crystal	case	functional	remark	result
clean monoclinic HfO2(-111) surface	Cl atom (in Cl2P; bonded to P, and to Hf of the surface; one of 2 alike) of reacted PCl3 (split into Cl2P (on Hf and O) and Cl (on Hf)), surface coverage 0.76 nm⁻²	r2SCAN ΔSCF on r2SCAN+rVV10 geometries	not checked against measurements; other products may be lower	Cl 2p3/2 core-level shift (CLS) from the line of Cl bound to P in gas-phase PCl3 -1.47 eV; initial-state component of the Cl 2p3/2 binding energy shift with respect to Cl bound to P in gaseous PCl3 -0.02 eV; final-state contribution to the Cl 2p3/2 core-level shift relative to Cl bonded to P in gas-phase PCl3 -1.45 eV
bare GaN(10-10)	Cl atom (bonded to Ga of the surface) of reacted SiCl4 (split into Cl3Si (on Ga and N) and Cl (on Ga)), coverage 1.01 per nm²	HSE06 ΔSCF on r2SCAN+rVV10 geometries	not checked against measurements; other products may be lower	Cl 2p3/2 core-level shift (CLS) from the line of Cl bound to Si in gas-phase SiCl4 -3.44 eV